DFT results

Na$_{3}$BiO$_{4}$ (space group P2/c, #13) by r2SCAN meta-GGA -> bulk modulus B 69 GPa
MgGaF5 (space group C2221) by r2SCAN meta-GGA -> bulk modulus B 89 GPa
orthorhombic bixbyite Mn$_{2}$O$_{3}$ by r2SCAN+U -> bulk modulus B 175 GPa; vs experiment: Mn2O3 (phase not stated): bulk modulus 169.1 GPa
Ba$_{2}$CaSi$_{4}$P$_{6}$ (space group P2$_{1}$/m, #11), nonmagnetic calculation by r2SCAN meta-GGA -> bulk modulus B 53 GPa
HfCrSi (space group Pnma, #62), nonmagnetic calculation by r2SCAN meta-GGA -> bulk modulus B 188 GPa
FeGa$_{2}$Al$_{6}$ (space group P$\bar{6}$2m, #189) by r2SCAN meta-GGA -> bulk modulus B 90 GPa
Zr$_{5}$Sn$_{3}$B (space group P6$_{3}$/mcm, #193) by r2SCAN+rVV10 -> bulk modulus B 120 GPa
Fe$_{5}$Al$_{4}$Si (space group P4/mmm, #123) by r2SCAN meta-GGA -> bulk modulus B 159 GPa
antiperovskite Sr3SbN (space group Pm-3m) by r2SCAN+rVV10 -> bulk modulus B 52 GPa
rutile-type ZnF$_{2}$ by r2SCAN meta-GGA -> bulk modulus B 117 GPa; vs experiment: bulk modulus 109.57 GPa (rutile, 298 K, isothermal, Hill average of single-crystal constants, ultrasonic pulse)
EuMg$_{2}$H$_{6}$ (space group P4/mmm, #123) by r2SCAN meta-GGA -> bulk modulus B 45 GPa
AgZn2BO4 (space group I-42m) by r2SCAN meta-GGA -> bulk modulus B 165 GPa
Hf$_{2}$AlSi (space group Amm2, #38) by r2SCAN meta-GGA -> bulk modulus B 139 GPa
Sr$_{2}$Ca$_{2}$As$_{2}$O (space group I4/mmm, #139) by r2SCAN+rVV10 -> bulk modulus B 59 GPa
Ga$_{2}$TeS$_{2}$ (space group I4$_{1}$md, #109) by r2SCAN+rVV10 -> bulk modulus B 33 GPa
Sr$_{3}$In(BO$_{3}$)$_{3}$ (space group R$\bar{3}$, #148) by r2SCAN meta-GGA -> bulk modulus B 89 GPa